Computed values

With B2GP-PLYP-D3(BJ)//ωB97X-D3(BJ), we obtain for the reaction CClBr₂I(g) → CClBr₂(g) + I(g) (remark: not checked against measurements) a bond dissociation energy at 0 K of 1.66 eV.

With PBE0-D3(BJ)//ωB97X-D3(BJ), we obtain for the gas-phase dissociation Ga(NMe2) → Ga + NMe2 (remark: not checked against measurements) a bond dissociation energy at 0 K of 3.00 eV.

Calculations on the gas-phase dissociation CoOCl → CoO + Cl with B2GP-PLYP-D3(BJ)//ωB97X-D3(BJ) (remark: not checked against measurements; spin-contaminated) yield a bond dissociation energy at 0 K of 4.71 eV.

Calculations on the gas-phase dissociation 1-C4F8 → CF3CFCFCF2 + F (parent molecule: octafluoro-1-butene) with PBE0-D3(BJ)//ωB97X-D3(BJ) (remark: not checked against measurements) yield a bond dissociation energy at 0 K of 4.29 eV.

Calculations on the reaction SnH₃(SiH₃)(g) → SnH₂(SiH₃)(g) + H(g) with CCSD(T)//ωB97X-D3(BJ) (remark: not checked against measurements) yield a bond dissociation energy at 0 K of 3.14 eV.

Calculations on the reaction BOCl(g) → BCl(g) + O(g) with ωB97M-V//ωB97X-D3(BJ) (remark: not checked against measurements) yield a bond dissociation energy at 0 K of 8.18 eV.

With B2GP-PLYP-D3(BJ)//ωB97X-D3(BJ), we obtain for the gas-phase dissociation nPrOH → CH3CH2CH2O + H (parent molecule: 1-propanol) (remark: not checked against measurements) a bond dissociation energy at 0 K of 4.32 eV.

With PBE0-D3(BJ)//ωB97X-D3(BJ), we obtain for the dissociation of gaseous Rh(SiH₃)(CO) into Rh(SiH₃) and CO (remark: not checked against measurements) a bond dissociation energy at 0 K of 2.22 eV.

With B2GP-PLYP-D3(BJ)//ωB97X-D3(BJ), we obtain for the dissociation of gaseous Ga(CF₃)₃ into Ga(CF₃)₂ and CF₃ (remark: not checked against measurements) a bond dissociation energy at 0 K of 2.91 eV.

Calculations on the gas-phase dissociation GaHEt2 → GaHEt + C2H5 with B2GP-PLYP-D3(BJ)//ωB97X-D3(BJ) (remark: not checked against measurements) yield a bond dissociation energy at 0 K of 2.95 eV.

With B2GP-PLYP-D3(BJ)//ωB97X-D3(BJ), we obtain for the reaction RuBr₂(g) → RuBr(g) + Br(g) (remark: not checked against measurements; includes a large, rough spin-orbit shift) a bond dissociation energy at 0 K of 3.30 eV.

Calculations on the gas-phase dissociation GaMe2(vinyl) → GaMe(vinyl) + CH3 with ωB97M-V//ωB97X-D3(BJ) (remark: not checked against measurements) yield a bond dissociation energy at 0 K of 3.27 eV.

With PBE0-D3(BJ)//ωB97X-D3(BJ), we obtain for the gas-phase dissociation B(CH2Ph)Cl2 → B(CH2Ph)Cl + Cl (remark: not checked against measurements) a bond dissociation energy at 0 K of 5.14 eV.

Calculations on the dissociation of gaseous In(SH)₃ into In(SH)₂ and SH with r²SCAN-D4//ωB97X-D3(BJ) (remark: not checked against measurements) yield a bond dissociation energy at 0 K of 2.94 eV.

Calculations on the reaction SF₄Br(g) → SF₃Br(g) + F(g) with CCSD(T)//ωB97X-D3(BJ) (remark: not checked against measurements; a species has a lower, rearranged form; the neutral has a lower form) yield a bond dissociation energy at 0 K of 1.42 eV.

With r²SCAN-D4//ωB97X-D3(BJ), we obtain for the gas-phase dissociation RuH(CO)2 → RuH(CO) + CO (remark: not checked against measurements) a bond dissociation energy at 0 K of 1.89 eV.